YPd$_2$Si (Pnma, orthorhombic) was studied in r2SCAN meta-GGA, where its elastic stiffness C44 equals 43.2 GPa, its elastic stiffness C55 equals 64.7 GPa and its elastic stiffness C66 equals 50.6 GPa.

Within r2SCAN meta-GGA, Sr$_2$Pd$_4$GaGe$_3$ (P-4m2, tetragonal) is found to have an elastic stiffness C11 of 139 GPa, an elastic stiffness C12 of 50.5 GPa, an elastic stiffness C13 of 81.5 GPa, an elastic stiffness C33 of 123 GPa, an elastic stiffness C44 of 40.0 GPa and an elastic stiffness C66 of 19.1 GPa.

Cu$_2$Te (C2/m, monoclinic) was studied in r²SCAN+rVV10, where its elastic stiffness C46 equals -5.2 GPa.

Within r2SCAN meta-GGA, MgMnSc$_4$S$_8$ (R3m, rhombohedral) is found to have an elastic stiffness C11 of 121 GPa, an elastic stiffness C12 of 61.0 GPa, an elastic stiffness C13 of 51.3 GPa, an elastic stiffness C33 of 113 GPa, an elastic stiffness C44 of 19.7 GPa and an elastic stiffness C14 of 8.6 GPa.

CsVPS$_5$ (P-1, triclinic) was studied in r²SCAN+rVV10, where its elastic stiffness C24 equals 2.7 GPa, its elastic stiffness C25 equals 3.4 GPa, its elastic stiffness C26 equals 2.4 GPa, its elastic stiffness C34 equals 0.5 GPa, its elastic stiffness C35 equals 5.5 GPa and its elastic stiffness C36 equals -2.1 GPa.

Within r2SCAN meta-GGA, TaMn$_2$Ga$_5$ (I4/mmm, tetragonal) is found to have an elastic stiffness C11 of 211 GPa, an elastic stiffness C12 of 74.8 GPa, an elastic stiffness C13 of 81.2 GPa, an elastic stiffness C33 of 142 GPa, an elastic stiffness C44 of 63.5 GPa and an elastic stiffness C66 of 91.4 GPa.

MgRhZn (Amm2, orthorhombic) was studied in r2SCAN meta-GGA, where its elastic stiffness C44 equals 74.6 GPa, its elastic stiffness C55 equals 36.5 GPa and its elastic stiffness C66 equals 80.0 GPa.

Hf$_4$ZnAl (C2/m, monoclinic) was studied in r2SCAN meta-GGA, where its elastic stiffness C11 equals 176 GPa, its elastic stiffness C12 equals 98.0 GPa, its elastic stiffness C13 equals 77.1 GPa, its elastic stiffness C22 equals 179 GPa, its elastic stiffness C23 equals 72.1 GPa and its elastic stiffness C33 equals 205 GPa.

Within r²SCAN+rVV10, C$_8$H$_9$BrF$_3$NO (P1, triclinic) is found to have an elastic stiffness C11 of 35.1 GPa, an elastic stiffness C12 of 4.6 GPa, an elastic stiffness C13 of 5.6 GPa, an elastic stiffness C22 of 24.0 GPa, an elastic stiffness C23 of 8.1 GPa and an elastic stiffness C33 of 22.1 GPa.

Within r2SCAN meta-GGA, Ca$_3$AgZn$_3$ (C2/m, monoclinic) is found to have an elastic stiffness C44 of 25.1 GPa, an elastic stiffness C55 of 17.0 GPa, an elastic stiffness C66 of 23.1 GPa, an elastic stiffness C15 of 0.5 GPa, an elastic stiffness C25 of 3.5 GPa and an elastic stiffness C35 of 0.4 GPa.

Within r2SCAN meta-GGA, Ca$_3$Pd$_3$Cu (Cmcm, orthorhombic) is found to have an elastic stiffness C11 of 95.2 GPa, an elastic stiffness C12 of 48.9 GPa, an elastic stiffness C13 of 50.8 GPa, an elastic stiffness C22 of 91.8 GPa, an elastic stiffness C23 of 53.2 GPa and an elastic stiffness C33 of 90.6 GPa.

Dy$_2$Te$_4$O$_{11}$ (C2/c, monoclinic) was studied in r2SCAN meta-GGA, where its elastic stiffness C44 equals 42.1 GPa, its elastic stiffness C55 equals 51.7 GPa, its elastic stiffness C66 equals 52.9 GPa, its elastic stiffness C15 equals -18.7 GPa, its elastic stiffness C25 equals -10.3 GPa and its elastic stiffness C35 equals -23.7 GPa.

La2Co2Al2C (C2/m) was studied in r2SCAN meta-GGA, where its elastic stiffness C46 equals 4.8 GPa.

ScMoO2 (C2/c) was studied in r²SCAN+U, where its elastic stiffness C46 equals -2.0 GPa.

LaYSi (I4/mmm, tetragonal) was studied in r2SCAN meta-GGA, where its elastic stiffness C11 equals 100 GPa, its elastic stiffness C12 equals 33.1 GPa, its elastic stiffness C13 equals 32.0 GPa, its elastic stiffness C33 equals 127 GPa, its elastic stiffness C44 equals 28.8 GPa and its elastic stiffness C66 equals 48.8 GPa.

NiAsF (P2$_1$, monoclinic) was studied in r2SCAN meta-GGA, where its elastic stiffness C11 equals 152 GPa, its elastic stiffness C12 equals 80.4 GPa, its elastic stiffness C13 equals 64.2 GPa, its elastic stiffness C22 equals 122 GPa, its elastic stiffness C23 equals 78.7 GPa and its elastic stiffness C33 equals 150 GPa.